1. Ca2Pb (dicalcium plumbide) (Pnma), temperature: 600: r²SCAN lattice thermal conductivity in its best direction at 600 K by the Boltzmann equation in r2SCAN 0.78 W/(m K), mean lattice thermal conductivity with one isotope of each element at 600 K by the Boltzmann equation in r2SCAN 0.66 W/(m K), share of the heat-carrying phonons' scattering that is by four-phonon collisions at 600 K by the Boltzmann equation in r2SCAN 13.0 %, free path beyond which half of the heat is carried at 600 K by the Boltzmann equation in r2SCAN 11.2 nm, lattice thermal conductivity along a at 600 K by the Boltzmann equation in r2SCAN 0.56 W/(m K), lattice thermal conductivity along b at 600 K by the Boltzmann equation in r2SCAN 0.78 W/(m K)
2. YAG (Y3Al5O12) (Ia-3d), temperature: 600: r²SCAN lattice thermal conductivity in its best direction at 600 K by the Boltzmann equation in r2SCAN 5.05 W/(m K), mean lattice thermal conductivity with one isotope of each element at 600 K by the Boltzmann equation in r2SCAN 5.07 W/(m K), share of the heat-carrying phonons' scattering that is by four-phonon collisions at 600 K by the Boltzmann equation in r2SCAN 6.0 %, free path beyond which half of the heat is carried at 600 K by the Boltzmann equation in r2SCAN 66.9 nm, lattice thermal conductivity along a at 600 K by the Boltzmann equation in r2SCAN 5.05 W/(m K), lattice thermal conductivity along b at 600 K by the Boltzmann equation in r2SCAN 5.05 W/(m K)
3. kyanite (Al2SiO5) (P-1): r²SCAN lattice thermal conductivity in its best direction at 600 K by the Boltzmann equation in r2SCAN 12.25 W/(m K)
4. Ac1 O4 Ta1 (P21/c), temperature: 600: r²SCAN lattice thermal conductivity in its best direction at 600 K by the Boltzmann equation in r2SCAN 1.14 W/(m K), mean lattice thermal conductivity with one isotope of each element at 600 K by the Boltzmann equation in r2SCAN 1.05 W/(m K), share of the heat-carrying phonons' scattering that is by four-phonon collisions at 600 K by the Boltzmann equation in r2SCAN 22.0 %, free path beyond which half of the heat is carried at 600 K by the Boltzmann equation in r2SCAN 1.9 nm, lattice thermal conductivity along a at 600 K by the Boltzmann equation in r2SCAN 0.91 W/(m K), lattice thermal conductivity along b at 600 K by the Boltzmann equation in r2SCAN 1.14 W/(m K)
5. SmTaO4 (P2/c): r²SCAN lattice thermal conductivity in its best direction at 600 K by the Boltzmann equation in r2SCAN 4.52 W/(m K)